Calculated properties

beta-Si3N4, Hf_Si-Si_N associate, charge 0, spin 1/2, on the N site with 3 Si at a mean 1.74 Å, about C1 symmetry, nucleus: Si with 4 N at 1.71 to 1.73 Å, 5.14 Å from the atom with the most spin / DFT-HSE06 / net spin on the atom (in its Voronoi cell): 0.004 electrons / net s spin on the atom (in its PAW sphere): 0.001 electrons / net p spin on the atom (in its PAW sphere): 0.002 electrons / net d spin on the atom (in its PAW sphere): 0.001 electrons
alpha-Al2O3 (space group #167), Ag_Al defect, charge 0, spin 1, about C3 symmetry, nucleus: Ag with 6 O at 2.04 to 2.13 Å, part of the defect and with the most spin / DD-PBE0 on HSE06 geometries / net spin on the atom (in its Voronoi cell): 0.877 electrons
hexagonal La2O3 (space group P-3m1), Cu on La's site, charge +2, spin 1, about C1 symmetry, nucleus: La with 7 O at 2.34 to 2.81 Å, 2.72 Å from the atom with the most spin, mean of 2 alike / r2SCAN on HSE06 geometries (remark: a lower, rearranged state exists) / net spin on the atom (in its Voronoi cell): -0.006 electrons
monoclinic HfO2 (space group P21/c), C on O's site next to S on O's site, charge +1, spin 1/2, on the O site with 3 Hf at a mean 2.08 Å and the O site with 3 Hf at a mean 2.08 Å, about C1 symmetry, nucleus: Hf with 6 O at 2.04 to 2.23 Å and 1 C at 2.37 Å, 2.37 Å from the atom with the most spin / DD-PBE0 on HSE06 geometries / net spin on the atom (in its Voronoi cell): 0.043 electrons
4H-SiC, F_C-Ge_Si associate, 4H polytype, charge 0, spin 1/2, on the hexagonal site of Si and the quasi-cubic site of C, about C1 symmetry, nucleus: Si with 4 C at 1.86 to 1.89 Å, 3.33 Å from the atom with the most spin / PBEsol on HSE06 geometries / net spin on the atom (in its Voronoi cell): 0.018 electrons
monoclinic Ga2O3, Li_Ga-Ti_Ga associate, charge +1, spin 1, on the Ga site with 4 O at a mean 1.84 Å and the Ga site with 6 O at a mean 2.00 Å, about C1 symmetry, nucleus: Ti with 6 O at 1.75 to 2.21 Å, part of the defect, 4.55 Å from the atom with the most spin / r2SCAN on HSE06 geometries / net spin on the atom (in its Voronoi cell): -0.001 electrons
diamond cubic Si (space group #227), Au_Si-Ga_Si associate, charge 0, spin 1, about C3v symmetry, nucleus: Si with 3 Si at 2.34 to 2.37 Å and 1 Ga at 2.39 Å, 4.01 Å from the atom with the most spin, mean of 3 alike / r2SCAN on HSE06 geometries (remark: the ground state is unsure) / net spin on the atom (in its Voronoi cell): 0.028 electrons
wurtzite AlN, Ca_Al-Si_Al associate, charge +1, spin 1/2, about C1 symmetry, nucleus: Si with 4 N at 1.72 to 1.79 Å, part of the defect, 5.26 Å from the atom with the most spin / PBEsol on HSE06 geometries / net spin on the atom (in its Voronoi cell): 0.000 electrons
wurtzite GaN, Mn_Ga-O_N associate, charge +1, spin 2, about Cs symmetry, nucleus: Mn with 3 N at 1.93 to 1.94 Å and 1 O at 2.15 Å, part of the defect and with the most spin / DD-PBE0 on HSE06 geometries / net spin on the atom (in its Voronoi cell): 3.814 electrons
zinc-blende InP (space group F-43m), Si on In's site next to interstitial H, charge +1, spin 1/2, about C3v symmetry, nucleus: In with 4 P at 2.54 to 2.55 Å, 2.55 Å from the atom with the most spin, mean of 3 alike / DD-PBE0 on HSE06 geometries (remark: this charge is never the stable one) / net spin on the atom (in its Voronoi cell): 0.004 electrons
ZrHfO4 (space group #7), Rh_Hf defect, polar orthorhombic phase, Hf and Zr in alternate (001) planes, charge -2, spin 1/2, about C1 symmetry, nucleus: Rh with 5 O at 2.08 to 2.26 Å, part of the defect and with the most spin / PBEsol on HSE06 geometries / net spin on the atom (in its Voronoi cell): 0.763 electrons
bixbyite In2O3, Mg_In-Sn_In associate, charge +1, spin 1/2, on the In site with 6 O at a mean 2.18 Å and the In site with 6 O at a mean 2.19 Å, about C1 symmetry, nucleus: Sn with 6 O at 2.06 to 2.10 Å, part of the defect, 5.13 Å from the atom with the most spin / r2SCAN on HSE06 geometries / net spin on the atom (in its Voronoi cell): 0.000 electrons
tetragonal rutile SnO2, Ta_Sn-Zn_Sn associate, charge 0, spin 1/2, about Cs symmetry, nucleus: Sn with 6 O at 2.01 to 2.08 Å, 4.7 Å from the atom with the most spin / DFT-HSE06 / net spin on the atom (in its Voronoi cell): 0.000 electrons
zircon-type ZrSiO4, Al_Si defect, charge 0, spin 1/2, about Cs symmetry, nucleus: Zr with 8 O at 2.07 to 2.30 Å, 2.22 Å from the atom with the most spin / DD-PBE0 on HSE06 geometries (remark: a lower, rearranged state exists) / net spin on the atom (in its Voronoi cell): -0.010 electrons
zinc-blende GaP (space group #216), Ga_P defect, charge -1, spin 1/2, about Cs symmetry, nucleus: P with 4 Ga at 2.36 to 2.37 Å, 3.9 Å from the atom with the most spin, mean of 2 alike / PBEsol on HSE06 geometries / net spin on the atom (in its Voronoi cell): 0.053 electrons
cubic Y2O3 (space group #206), Hf_Y-N_O associate, charge -1, spin 1/2, on the Y site with 6 O at a mean 2.28 Å, about C1 symmetry, nucleus: Y with 6 O at 2.24 to 2.36 Å, 3.8 Å from the atom with the most spin / PBEsol on HSE06 geometries / net spin on the atom (in its Voronoi cell): 0.130 electrons
cubic diamond (C), Li_C defect, charge 0, spin 3/2, about C3v symmetry, nucleus: C with 3 C at 1.48 Å and 1 Li at 1.74 Å, with the most spin / r2SCAN on HSE06 geometries / net spin on the atom (in its Voronoi cell): 0.524 electrons
monoclinic ZrO2 (space group #14), W_Zr defect, charge 0, spin 1, about C1 symmetry, nucleus: W with 7 O at 2.02 to 2.20 Å, part of the defect and with the most spin / r2SCAN on HSE06 geometries / net spin on the atom (in its Voronoi cell): 1.455 electrons
zinc-blende GaAs (space group F-43m), O on As's site next to Sn on Ga's site, charge +1, spin 1/2, about C3v symmetry, nucleus: Sn with 3 As at 2.61 Å and 1 O at 2.97 Å, part of the defect and with the most spin / DD-PBE0 on HSE06 geometries (remark: this charge is never the stable one) / net spin on the atom (in its Voronoi cell): 0.352 electrons
InGaZnO4 (space group P2/m), W on Ga's site, Ga and Zn ordered in rows, charge +1, spin 1, about Cs symmetry, nucleus: Ga with 5 O at 1.86 to 2.17 Å, 3.36 Å from the atom with the most spin, mean of 2 alike / DD-PBE0 on HSE06 geometries / net spin on the atom (in its Voronoi cell): 0.003 electrons
zinc-blende SiGe, Pt_Si defect, an ordered alloy, charge +1, spin 1/2, about C3v symmetry, nucleus: Pt with 4 Ge at 2.42 to 2.43 Å, part of the defect and with the most spin / DFT-HSE06 (remark: sensitive to the k-mesh) / net spin on the atom (in its Voronoi cell): 0.220 electrons / net s spin on the atom (in its PAW sphere): -0.001 electrons / net p spin on the atom (in its PAW sphere): 0.024 electrons / net d spin on the atom (in its PAW sphere): 0.073 electrons
zircon-type HfSiO4, N_O-P_Si associate, charge -1, spin 1/2, about C1 symmetry, nucleus: Hf with 8 O at 2.17 to 2.30 Å, with the most spin / DD-PBE0 on HSE06 geometries (remark: this charge is never the stable one) / net spin on the atom (in its Voronoi cell): 0.669 electrons
rutile TiO2 (space group P42/mnm), Pd on Ti's site, charge +2, spin 1, about Cs symmetry, nucleus: Pd with 6 O at 1.94 to 1.97 Å, part of the defect, 1.94 Å from the atom with the most spin / DFT-HSE06 (remark: a lower, rearranged state exists) / net spin on the atom (in its Voronoi cell): 0.131 electrons / net s spin on the atom (in its PAW sphere): -0.002 electrons / net p spin on the atom (in its PAW sphere): -0.005 electrons / net d spin on the atom (in its PAW sphere): 0.136 electrons / net f spin on the atom (in its PAW sphere): 0.001 electrons
alpha-Ge, Ag_Ge defect, at the measured lattice, charge -2, spin 1/2, about Cs symmetry, nucleus: Ge with 4 Ge at 2.43 to 2.46 Å, 6.17 Å from the atom with the most spin / PBEsol on HSE06 geometries (remark: probably depends on the cell's size; sensitive to the k-mesh) / net spin on the atom (in its Voronoi cell): 0.013 electrons